DFT results

compound; system; theory; remark; result
adsorbate-free Si(001)-(2×1) strained biaxially by +3.0% in the surface plane; reaction GeH4(g) → GeH3* + H* (dissociative adsorption) at the two atoms of one dimer (bare Si and bare Si), 2.51 nm² slab cell; transition-state theory on r2SCAN+rVV10; this method missed its lab check on barriers; "log10 of the rate constant in s⁻¹ from the adsorbed state at 800 °C 11.0; log10 of the rate constant in s⁻¹ from the adsorbed state at 1000 °C 11.2"
H-passivated Si(001)-(2×1); "reaction SnCl4(g) + H* → SnCl3* + HCl(g) (exchange with a surface group; the two bonds swap partners) at a surface Ge atom next to Si, 2.36 nm² slab cell"; transition-state theory on HSE06-D3(BJ)//r2SCAN+rVV10; "not checked against measurements; a lower path may exist"; "log10 of the rate constant in s⁻¹ from the adsorbed state at 800 °C 7.4; log10 of the rate constant in s⁻¹ from the adsorbed state at 1000 °C 8.3"
OH-terminated amorphous SiO₂ (4.1 OH/nm²); "reaction O-H* + (O)2SiH(NMe2)* → (O)3SiH* + HNMe2 (later ligand exchange; following O-H* + SiH(NMe2)3 → O-SiH(NMe2)2* + HNMe2 and then O-H* + O-SiH(NMe2)2* → (O)2SiH(NMe2)* + HNMe2; the grafted Si is bonded to two O of the surface), 1.45 nm² slab cell"; transition-state theory on ωB97M-V//r2SCAN+rVV10; "r2SCAN+rVV10 missed its lab check on barriers; may be largely strain; one patch of a glass that a learned potential made; the products lie above the transition state"; "log10 of the rate constant in s⁻¹ at 100 °C 2.8; log10 of the rate constant in s⁻¹ at 200 °C 4.7; log10 of the rate constant in s⁻¹ at 300 °C 5.9; log10 of the rate constant in s⁻¹ at 400 °C 6.8"
bare β-Si3N4(0001); "etch step *NH + HBr(g) → Br (on 1 Si) + *NH-H (HBr splitting its H-Br bond; once the site has reacted with 1 HBr), 1.50 nm² cell"; transition-state theory on r2SCAN+rVV10; "not checked against measurements; the surface is metastable, as it has a lower form"; "log10 of the rate constant in s⁻¹ for reaction from the adsorbed state at 25 °C 11.4; log10 of the rate constant in s⁻¹ for reaction from the adsorbed state at 250 °C 12.1"